Zr2BI2 [P-3m1] was studied in GGA-PBEsol, where its phonon-limited resistivity at 300 K along the best direction equals 25.97 μΩ cm, its ratio of the highest to the lowest resistivity by direction equals 24.68, its phonon-limited resistivity at 77 K by Ziman's formula equals 4.71 μΩ cm, its rise of the phonon-limited resistivity with temperature at 300 K equals 0.41 % per K, its Drude lifetime of the electrons at 300 K equals 12.8 fs and its plasma energy in PBEsol equals 3.16 eV.

Within GGA-PBEsol, the Nb-Rh compound NbRh [P4/mmm, No. 123] is found to have a phonon-limited resistivity at 300 K along the best direction of 12.80 μΩ cm, a ratio of the highest to the lowest resistivity by direction of 1.12, a phonon-limited resistivity at 77 K by Ziman's formula of 2.42 μΩ cm, a rise of the phonon-limited resistivity with temperature at 300 K of 0.35 % per K, a Drude lifetime of the electrons at 300 K of 6.0 fs and a plasma energy in PBEsol of 7.70 eV.

Within GGA-PBEsol, Li3PdSi [R3m] is found to have a phonon-limited resistivity at 300 K along the best direction of 9.09 μΩ cm, a ratio of the highest to the lowest resistivity by direction of 15.42, a phonon-limited resistivity at 77 K by Ziman's formula of 1.84 μΩ cm, a rise of the phonon-limited resistivity with temperature at 300 K of 0.38 % per K, a Drude lifetime of the electrons at 300 K of 15.2 fs and a plasma energy in PBEsol of 4.94 eV.

Within GGA-PBEsol, the Li-Au-In compound Li2AuIn [F-43m, No. 216] is found to have a phonon-limited resistivity at 300 K along the best direction of 8.90 μΩ cm, a ratio of the highest to the lowest resistivity by direction of 1.00, a phonon-limited resistivity at 77 K by Ziman's formula of 1.67 μΩ cm, a rise of the phonon-limited resistivity with temperature at 300 K of 0.36 % per K, a Drude lifetime of the electrons at 300 K of 9.8 fs and a plasma energy in PBEsol of 7.48 eV.